crystal; space group; case; method; remark; result
InGaZnO4; P2/m; Si on Ga's site next to a vacancy of In, with its cations ordered, on the In site with 6 O neighbours at a mean 2.19 Å, net spin 2 μB at charge +2 and 1 μB at charge +1; DFT-HSE06; "the same atoms are lower as another defect; such values missed their lab check"; "effective phonon energy (charge +2, along the +2/+1 configuration coordinate) 27 meV; relaxation energy (charge +1, from the geometry of charge +2) 1.22 eV; Huang Rhys factor (charge +1, from the geometry of charge +2) 34; effective phonon energy (charge +1, along the +2/+1 configuration coordinate) 32 meV; emission width at 0 K (electron capture at charge +2) 0.51 eV"
anatase TiO2; I41/amd; Zn on Ti's site, net spin 1 μB at charge -1 and 0 μB at charge -2; DFT-HSE06; "one charge is never the lowest (negative U); such values missed their lab check"; "effective phonon energy (charge -1, along the -1/-2 configuration coordinate) 38 meV; relaxation energy (charge -2, from the geometry of charge -1) 1.56 eV; Huang Rhys factor (charge -2, from the geometry of charge -1) 33; effective phonon energy (charge -2, along the -1/-2 configuration coordinate) 44 meV; emission width at 0 K (electron capture at charge -1) 0.62 eV"
rhombohedral perovskite lanthanum aluminate; -; Vac_Al center, N↑ − N↓ equivalent to 0 μB at q = -1 and 1 μB at q = -2; HISS; "one charge is never the lowest (negative U); one vibration describes it poorly; such values missed their lab check"; "effective phonon energy (charge -1, along the -1/-2 configuration coordinate) 90 meV; effective phonon energy (charge -2, along the -1/-2 configuration coordinate) 42 meV"